atomic Br adlayer on Mo(111), periodic surface cell of 1.2 square nanometres by rev-vdW-DF2 → work function (10.0 per nm²) 5.34 eV, mean Bader charge per adsorbate (10.0 per nm²) -0.43 e